DFT results

We ran r²SCAN on Hf at the Zn position in chalcopyrite ZnSnP2 (space group No. 122) (1-in-8 replacement) (remark: doubtful: the moment doesn't fit the electron count, so bands are partly filled on this k-mesh) and found that its total spin magnetic moment of the cell is 0.593 Bohr magnetons and its maximum spin magnetic moment on a single atom is 0.154 Bohr magnetons.
We ran GGA-PBEsol on Se at the I position (site 3 of 3) in CuInBrI3 (space group No. 1) (1-in-15 replacement) and found that its total spin magnetic moment of the cell is 0.980 Bohr magnetons and its maximum spin magnetic moment on a single atom is 0.257 Bohr magnetons.
When a neutral interstitial Cu atom in LaAuS2 (space group No. 57) (supercell size: 32 atoms) is calculated with vdW-DF-cx (remark: doubtful), the total spin magnetic moment of the cell is 0.004 Bohr magnetons and the maximum spin magnetic moment on a single atom is 0.000 Bohr magnetons.
We ran r²SCAN on V substituting for U in K4BaU3O12 (space group Im-3m) (1 in 6) and found that its total spin magnetic moment of the cell is 1 Bohr magnetons and its maximum spin magnetic moment on a single atom is 0.189 Bohr magnetons.